Calculated properties

Si dangling bond (backed by three Si) with added O near the interface of SiO2 on Si0.75Ge0.25(001) strained to Si, 0.8 Å deep in Si0.75Ge0.25, measured from interface 2; DFT-HSE06 (remark: one site in one model; the site was built around H, so may be tight; a lower structure may be missing; the passivant also bonds to other atoms; not checked against measurements); detachment energy of oxygen as a free atom, with the charge state staying at -1 5.99 eV; Eb vs. free O atom (EF = EV of Si0.75Ge0.25, positive when bound) 5.31 eV; Eb vs. free O atom (EF = Ev + Eg/2 in Si0.75Ge0.25, > 0 if bound) 5.77 eV; binding energy relative to an isolated O atom with the Fermi level at the conduction band minimum of Si0.75Ge0.25 (positive = bound) 5.99 eV